[HSE] Nb2WCN2 (No. 187): D(E) averaged from about 0.4 eV below to about 0.4 eV above E_F = 0.154 states/eV per atom
[GGA-PBEsol] Ta3Nb2CrC6 (No. 156): D(E) averaged from about 0.4 eV below to about 0.4 eV above E_F = 0.406 states/eV per atom, spin polarisation near the Fermi level = 15.86 %, highest spin magnetic moment among all atomic sites = 1.575 μB